Computed values

- orthorhombic In2Ba [Imma]: r²SCAN ħω_max 17 meV
- orthorhombic SnCrAgS4 [Imma]: r2SCAN and PBEsol+U optical permittivity ε_opt 10.2, ionic dielectric constant 4.07, optical index n 3.19, birefringence 0.090, below-bandgap Fresnel reflectance 0.274, electronic contribution to the polarizability 25.9 Å³ per formula unit